N12 predicts that lead at the lithium position in MgLi3 (Pm-3m, cubic) (on 1 of 24 sublattice sites) has a near-Fermi-level density of states (DOS, window half-width ≈ 0.4 eV) of 0.447 states/eV per atom.
WC gives Y substituting for Sc (next to 2 Hf and 10 Sc) in Sc7Hf2 (P-31m) (14.3% Y) a near-Fermi-level density of states (DOS, window half-width ≈ 0.4 eV) of 1.595 states/eV per atom.
rVV10 predicts that 2H-NbS2 has a near-Fermi-level density of states (DOS, window half-width ≈ 0.4 eV) of 0.731 states/eV per atom.
optB86b-vdW gives HfZr2TaSe8 (C2/m, monoclinic) a near-Fermi-level density of states (DOS, window half-width ≈ 0.4 eV) of 0.318 states/eV per atom.
HSE06 gives selenium at the iridium position in rutile-type IrO2 (6.25% Se doping) a near-Fermi-level density of states (DOS, window half-width ≈ 0.4 eV) of 0.369 states/eV per atom.
mBEEF gives ordered Hf2.5Zr1.5N (C2/c, monoclinic) a near-Fermi-level density of states (DOS, window half-width ≈ 0.4 eV) of 0.854 states/eV per atom.
PBEsol predicts that Cu substituting for Pd in delafossite PdCoO2 (R-3m) (1 in 7) (remark: doubtful: the average over energy may be far from the value at the Fermi level itself, and can even change the other way) has a near-Fermi-level density of states (DOS, window half-width ≈ 0.4 eV) of 0.343 states/eV per atom.
LDA predicts that carbon at the nitrogen position (next to 6 Nb) in ordered Ta0.6Nb0.4N (P-6m2, hexagonal) (6.67% C doping) has a near-Fermi-level density of states (DOS, window half-width ≈ 0.4 eV) of 0.227 states/eV per atom.
r2SCAN+SOC predicts that a neutral yttrium vacancy in Ca3Y (P4/nmm, tetragonal) (supercell of 32 atoms) has a near-Fermi-level density of states (DOS, window half-width ≈ 0.4 eV) of 1.199 states/eV per atom.
r2SCAN gives K2NbRuO6 (Fm-3m, cubic) a near-Fermi-level density of states (DOS, window half-width ≈ 0.4 eV) of 0.497 states/eV per atom.
HSE06 gives a neutral cobalt vacancy in filled skutterudite Co4SnSb12 (supercell of 34 atoms) a near-Fermi-level density of states (DOS, window half-width ≈ 0.4 eV) of 0.274 states/eV per atom.
HISS predicts that a neutral iron antisite on the platinum site in Fe4RhPt (F-43m, cubic) (supercell of 24 atoms) (remark: doubtful: the cells may be in different spin or electronic states, so their differences needn't come from the stated change) has a near-Fermi-level density of states (DOS, window half-width ≈ 0.4 eV) of 0.352 states/eV per atom, a spin polarization near the Fermi level of -40.75 % and a cell spin magnetic moment of 55.86 μ_B.